DFT results

formula  space group  method  result
thorium iron arsenide ThFe₄As₁₂  Im-3, cubic  r²SCAN  energy above hull (E_hull) 0.0 meV/atom; cohesive energy 3.81 eV per atom; crystallographic density Dx 7.93 g/cm^3; spin-orbit-corrected formation energy per atom -0.339 eV per atom
FeNi₁₄Rh intermetallic  Amm2, orthorhombic  r²SCAN  volume per atom 10.9 A^3/atom